First-principles data

We ran DFT-r2SCAN on a neutral vacant Zn site (next to 1 Se and 3 Te) in Zn2HgSe2Te [P3m1, trigonal] (24 atoms/cell) and found that its average outward displacement of the defect's nearest neighbors is -0.134 angstrom and its maximum displacement of a host atom from its unrelaxed position is 0.136 angstrom. We ran DFT-r2SCAN on TaYN2 [P63/mmc, hexagonal] and found that its V/N is 12.1 Å³/atom. When neutral vanadium on the Ag site in VAg2KO4 [I-42m, tetragonal] (32-atom cell, μi = μi(pure element)) is calculated with DFT-HSE06 (remark: doubtful: it includes the strain energy of another functional's geometry), the formation enthalpy is -1.90 eV. When Cd incorporated on the Ir sublattice in Al3Ir [P63/mmc, hexagonal] (x_Cd = 25%) is calculated with LAK (remark: doubtful: the cells may differ in a second way, such as a distortion that only some of them made, so their differences needn't come from the stated change), the near-Fermi-level density of states (DOS, window half-width ≈ 0.4 eV) is 0.238 states/eV per atom. We ran PBEsol+DMFT on Fe substituting for Nb in NbS [P-6m2] (25% Fe) and found that its largest long-lived d-shell local moment in the paramagnetic state is 0.907 Bohr magnetons and its largest instantaneous d-shell moment m_inst is 1.977 Bohr magnetons. We ran PBEsol+DMFT on a (101) slab of Ag4TiSc [P4/mmm, tetragonal] (film thickness 12.8 Å) and found that its largest long-lived d-shell local moment in the paramagnetic state is 1.203 Bohr magnetons, its largest instantaneous d-shell moment m_inst is 1.984 Bohr magnetons and its quasiparticle mass enhancement factor m*/mb is 1.782. We ran SevenNet-0+D3(BJ) (machine-learned potential) on ZrHf2SeS5 [Cm] and found that its shear modulus (VRH average) is 24.06 GPa, its Hill Young's modulus EH is 60.81 GPa, its highest zone-center phonon frequency of the computed cell is 328.1 cm⁻¹, its formation energy referenced to the P-31m phases of ZrHf2Se6 and ZrHf2S6 is -1.358 meV atom⁻¹ and its polycrystalline Poisson's ratio ν (Hill average) is 0.264. When InIr2O6 [P-31m, trigonal] is calculated with DFT-r2SCAN, the a-axis lattice constant is 5.154 angstrom and the c-axis length is 4.556 angstrom. We ran DFT-PBEsol on Np2SO [P4/mmm, tetragonal] and found that its near-Fermi-level density of states (DOS, window half-width ≈ 0.4 eV) is 2.304 states/eV per atom, its spin polarization near the Fermi level is 72.54 %, its shear modulus (VRH average) is 78.88 GPa, its Hill Young's modulus EH is 197.9 GPa, its largest single-site spin moment (m_max) is 3.118 Bohr magnetons and its formation energy referenced to the Fm-3m phases of NpS and NpO is 205.7 meV atom⁻¹. When the (11-20) surface of KCuTe [P63/mmc] (6.6 Å film) is calculated with DFT-PBEsol, the surface energy γ is 0.39 J/m². We ran SevenNet-0 (machine-learned potential) on Ag3TeSeS2F [Cm, monoclinic] (remark: doubtful: the cell and its end members may not have kept one structure) and found that its formation energy referenced to the R3m phases of Ag3TeS3F and Ag3TeSe3F is 1.513 meV atom⁻¹. When a neutral vacant Sr site in Bi4AgPd3Sr2 [P-4m2, tetragonal] (30-atom cell, μi = μi(pure element)) is calculated with DFT-HSE06 (remark: doubtful: it includes the strain energy of another functional's geometry), the formation enthalpy is 3.47 eV.